When a Ga atom (neighbours O at 1.82, 1.86, 1.86 and 1.86 Å; nearest metal Zn at 2.97 Å; 4.38 Å from the defect) at an O vacancy (charge +1; the missing O was bonded to 2 In and 1 Zn; nearest metals Zn at 1.9 Å, In at 2.2 Å, In at 2.5 Å, Zn at 2.8 Å and Zn at 3.1 Å) in a-InGaZnO4 (cooling rate 270 K/ps) is calculated with LAK on r²SCAN geometries (remark: a learned potential made the glass; this form is never the stable one in HSE06), the N_s↑ − N_s↓ in the atom's PAW sphere is 0.002 electrons, the spin-up minus spin-down p occupancy of the atom's PAW sphere is 0.002 electrons and the d-projected spin population within the atomic PAW sphere is 0.002 electrons.